Calculated properties

| crystal | symmetry | case | functional | result | measured |
|---|---|---|---|---|---|
| Ag2O4SiZn | Pc | - | G0W0@r2SCAN, with spin-orbit coupling where it matters, at 300 K | DOS mass of electrons m_de from G0W0 quasiparticle bands 0.34 mₑ | - |
| tetragonal WSi2 | I4/mmm | - | r²SCAN | density 9.90 g/cm³; decomposition energy ΔE_d (compound minus competing phases) -101 meV atom⁻¹; energy of cohesion 6.08 eV/atom; DOS(E_F) 0.06 per eV per atom | density 9.9 g/cm³ (C11b) |
| C1b MnPtSn | - | - | r²SCAN | reflectance difference between polarizations at 633 nm 0 points; mean imaginary relative permittivity ε″ due to interband transitions in the 800–2500 nm range 17.9; average 700–1350 nm optical absorption per particle volume for a small spherical nanoparticle in water 7.9 μm² per μm³; average 400–700 nm optical absorption per particle volume for a small spherical nanoparticle in water 22.9 μm² per μm³ | - |
| BaCu3Se3 | Pm-3n | (221)-oriented surface | r²SCAN | surface energy σ 0.4 J/m² | - |
| AlB6BiO18Sr6 | R-3 | - | a fit to the RPA's screening (on r2SCAN's bands) | screening parameter μ 1.42 Å⁻¹ | - |
| Cd2Sn2AsP3 | C2 | - | strained cells' levels (r2SCAN, without spin-orbit coupling) | deformation potential Ξ of the conduction band 5.9 eV | - |
| AlS | R3m | temperature: 476 | r2SCAN+D4 | lattice contribution to the thermal conductivity at 476 K, maximized over direction (Boltzmann equation, r2SCAN functional) 34.45 W/(m·K); average lattice thermal conductivity κ_L at 476 K without isotope scattering (Boltzmann transport equation, r2SCAN) 23.69 W/(m·K); relative weight of four-phonon processes in the scattering of heat-conducting phonons at 476 K (r2SCAN Boltzmann transport) 16.2 %; phonon MFP at 50% of cumulative κ_L at 476 K from the Boltzmann transport equation with r2SCAN 64.8 nm; BTE-calculated LTC along the a axis at 476 K using r2SCAN 34.45 W/(m·K); lattice thermal conductivity along the b axis at 476 K (BTE, r2SCAN) 34.45 W/(m·K) | - |
| ScVO2(SeO3)2 | P21/c | - | perturbation theory (r2SCAN) | ε_∞ used in AMSET 3.6 | - |
| Mn3O6W | R-3 | - | Meep, on r2SCAN with the gap of HSE06 | wire-grid extinction ratio (ER) at λ = 248 nm 11.5 dB; wire-grid polarizer transmittance at 248 nm 60 % | - |
| S4SiZn2 | I-4 | temperature: 300 | r²SCAN | lattice contribution to the thermal conductivity at 300 K, maximized over direction (Boltzmann equation, r2SCAN functional) 11.26 W/(m·K); average lattice thermal conductivity κ_L at 300 K without isotope scattering (Boltzmann transport equation, r2SCAN) 11.34 W/(m·K); relative weight of four-phonon processes in the scattering of heat-conducting phonons at 300 K (r2SCAN Boltzmann transport) 6.2 %; phonon MFP at 50% of cumulative κ_L at 300 K from the Boltzmann transport equation with r2SCAN 205.3 nm; BTE-calculated LTC along the a axis at 300 K using r2SCAN 11.26 W/(m·K); lattice thermal conductivity along the b axis at 300 K (BTE, r2SCAN) 11.26 W/(m·K) | - |
| O2RbSc | R-3m | - | r²SCAN | density 4.60 g/cm³; decomposition energy ΔE_d (compound minus competing phases) -22 meV atom⁻¹; energy of cohesion 5.53 eV/atom | - |
| GeIn4Sb2Te | I-42m | (110)-oriented surface | r2SCAN+rVV10 | surface energy σ 0.6 J/m² | - |